Computed values

GaN, defect pair of an O-on-N substitution and a Mn-on-Ga substitution (O(N)–Mn(Ga)), charge 0, spin 5/2, about Cs symmetry, nucleus: Ga with 4 N at 1.90 to 1.96 Å, 3.2 Å from the atom with the most spin by r2SCAN on HSE06 geometries → quadrupole coupling eQVzz/h of ⁶⁹Ga -10.8 MHz, net spin on the atom (in its Voronoi cell) 0.010 electrons
beta-Ga₂O₃ (C2/m), defect pair of a Li-on-Ga substitution and a Ca-on-Ga substitution (Li(Ga)–Ca(Ga)), charge 0, spin 1/2, on the Ga site with 4 O at a mean 1.84 Å and the Ga site with 6 O at a mean 2.00 Å, about C1 symmetry, nucleus: Ga with 4 O at 1.79 to 2.00 Å, 2.77 Å from the atom with the most spin by hybrid DFT (HSE06) → quadrupole coupling eQVzz/h of ⁶⁹Ga 59.2 MHz, field-gradient asymmetry η 0.73, net spin on the atom (in its Voronoi cell) -0.002 electrons, net s spin on the atom (in its PAW sphere) -0.002 electrons, net p spin on the atom (in its PAW sphere) -0.003 electrons, net d spin on the atom (in its PAW sphere) 0.002 electrons